First-principles data

gaseous MgClBr, name: bromochloromagnesium; ωB97X-D3(BJ); Mg partial atomic charge (Hirshfeld) 0.68 e; Cl partial atomic charge (Hirshfeld) -0.35 e; Br partial atomic charge (Hirshfeld) -0.32 e
gaseous MgCp(NCO)⁻, doublet, anion of: (cyclopentadienyl)(isocyanato)magnesium; ωB97X-D3(BJ); Mg partial atomic charge (Hirshfeld) 0.17 e; cyclopentadienyl Hirshfeld charge q(Cp) -0.54 e; Hirshfeld charge on the isocyanato ligand -0.62 e; Hirshfeld spin density on Mg 0.78; total Hirshfeld spin population of the C5H5 fragment 0.15; Hirshfeld spin population on the isocyanato ligand 0.07
gaseous Mg(OH)(OtBu), name: (tert-butoxo)(hydroxo)magnesium; ωB97X-D3(BJ); Mg partial atomic charge (Hirshfeld) 0.78 e; q$_{Hirshfeld}$(OH) -0.39 e; sum of Hirshfeld atomic charges over the tert-butoxido ligand -0.39 e
gaseous Mg(OEt)⁻, singlet, anion of: ethoxomagnesium; ωB97X-D3(BJ); Mg partial atomic charge (Hirshfeld) -0.43 e; Hirshfeld charge of the OEt ligand -0.57 e
gaseous MgH, name: magnesium monohydride; ωB97X-D3(BJ); Mg partial atomic charge (Hirshfeld) 0.25 e; H partial atomic charge (Hirshfeld) -0.25 e; Hirshfeld spin density on Mg 0.86; Hirshfeld spin density on H 0.14
gaseous MgBr⁺, singlet, cation of: magnesium monobromide; ωB97X-D3(BJ); Mg partial atomic charge (Hirshfeld) 1.15 e; Br partial atomic charge (Hirshfeld) -0.15 e